Within r2SCAN+rVV10, a freestanding Hf$_{0.5}$Zr$_{0.5}$O$_2$ membrane with ($\bar{1}$01) faces and 3 cation layers, derived from the monoclinic P21/c polymorph (alternating Hf/Zr atomic layers, clean surfaces) (remark: not checked against measurements; the film left that phase as it relaxed, and what it became depends on the search) is found to have a bond length averaged over cation layer 1 as counted from each of the two surfaces of 2.070 Å and a bond length averaged over cation layer 2 as counted from each of the two surfaces of 2.128 Å.
a vacuum-separated ZrO$_2$ (111) slab containing 5 cation planes and constructed from the cubic structure (space group Fm-3m) (at -3% biaxial strain, bare, held to its symmetry) was studied in r2SCAN+rVV10 (remark: not checked against measurements; keeps its phase only while its symmetry is held), where its bond length averaged over cation layer 1 as counted from each of the two surfaces equals 2.177 Å, its bond length averaged over cation layer 2 as counted from each of the two surfaces equals 2.178 Å and its bond length averaged over cation layer 3 as counted from each of the two surfaces equals 2.181 Å.
Within r2SCAN+rVV10, a free-standing (101) film of 8 cation layers cut from polar orthorhombic (Pca21) HfO2 (polar axis c, with 3 H2O taken up on each face per 36 Å² cell) (remark: not checked against measurements; it may have no barrier to the lower form; only metastable) is found to have a mean nearest-neighbor cation–anion distance in cation layer 1 from the polarization's positive face of 2.113 Å, a mean nearest-neighbor cation–anion distance in cation layer 2 from the polarization's positive face of 2.115 Å, a mean nearest-neighbor cation–anion distance in cation layer 3 from the polarization's positive face of 2.123 Å, a mean nearest-neighbor cation–anion distance in cation layer 4 from the polarization's positive face of 2.120 Å, a mean nearest-neighbor cation–anion distance in cation layer 5 from the polarization's positive face of 2.123 Å and a mean nearest-neighbor cation–anion distance in cation layer 6 from the polarization's positive face of 2.119 Å.
Within r2SCAN+rVV10, an isolated slab of 6 cation layers cleaved from bulk α-Al$_2$O$_3$ (corundum, R$\bar{3}$c) along the (11$\bar{2}$0) plane (hkl for a 4.8 × 4.8 × 13.0 Å cell, ε$_{biax}$ = +2%, bare) (remark: not checked against measurements) is found to have a bond length averaged over cation layer 1 as counted from each of the two surfaces of 1.862 Å, a bond length averaged over cation layer 2 as counted from each of the two surfaces of 1.918 Å and a bond length averaged over cation layer 3 as counted from each of the two surfaces of 1.916 Å.
a free-standing slab model of the anatase (I41/amd) TiO$_2$ (001) surface containing 4 cation layers (without adsorbed species) was studied in r2SCAN+rVV10 (remark: not checked against measurements), where its bond length averaged over cation layer 1 as counted from each of the two surfaces equals 1.879 Å and its bond length averaged over cation layer 2 as counted from each of the two surfaces equals 1.944 Å.
Within r2SCAN+rVV10, the 5-cation-layer CeO$_2$(110) slab (fluorite, Fm-3m) in vacuum (without adsorbed species) (remark: not checked against measurements) is found to have a bond length averaged over cation layer 1 as counted from each of the two surfaces of 2.276 Å, a bond length averaged over cation layer 2 as counted from each of the two surfaces of 2.354 Å and a bond length averaged over cation layer 3 as counted from each of the two surfaces of 2.348 Å.